Calculated properties

Calculations on zinc-blende InP (space group F-43m) (+1.2% uniaxial strain along [110]) with HSE06@PBE yield a calculated Eg (direct) of 1.272 eV. In the lab, unstrained InP (zinc blende, F-43m) shows a band gap of 1.34 eV (300 K).
Calculations on MoW4 (space group R-3m) with DFT (r2SCAN) yield a density of states within about 0.2 eV of the Fermi energy of 0.436 states/eV per atom, a ħω_p (directional average) of 7.537 eV, a Drude ħω_p (ab-plane component) of 7.536 eV, a Drude plasma frequency for light polarized along c of 7.538 eV, a directionally averaged resistivity–mean free path product of 8.422 10⁻¹⁶ Ω m² and a basal-plane ρλ of 8.447 10⁻¹⁶ Ω m².